Simulation summary

Within r²SCAN, a freestanding [101̄0]-oriented nanowire, 0.58 nm in diameter, of tantalum disilicide (P6₂22) (Ta₅Si₁₀ per period, 15 atoms in total) (remark: partly reconstructed from the ideal cut) is found to have a mean relative bond-length change Δd/d_0 on relaxing the ideal bulk-truncated structure of 6.1 % and a maximum transverse internuclear separation d_max in the wire of 5.2 Å.

Within r²SCAN, a freestanding [100]-oriented nanowire, 2.53 nm in diameter, of scandium trialuminide (Pm3̄m) (Al₉₀Sc₃₀ per period, 120 atoms in total) is found to have a mean relative bond-length change Δd/d_0 on relaxing the ideal bulk-truncated structure of -0.4 % and a maximum transverse internuclear separation d_max in the wire of 24.5 Å.